Compound	Method	Longitudinal modulus M passed to AMSET [GPa]
orthorhombic bismuth tantalate	strained cells' stresses (r²SCAN)	172